Computed values

At the PBEsol level, S substituting for F (site 1 of 2) in Ba2CdSe2F2 (P-4m2) (1 in 8) shows a net spin moment of the cell of 0.988 μB and a largest spin moment on one atom of 0.296 μB.
At the r2SCAN level, Cu2HgSnSe2S2 (Fmm2) shows a density of 6.037 g/cm³, a mean distance to the nearest neighbour of 2.391 Å, a lattice constant a of 8.088 Å, a lattice constant b of 8.099 Å, a lattice constant c of 11.23 Å and a mean distance from Se to its 4 nearest neighbours of 2.523 Å.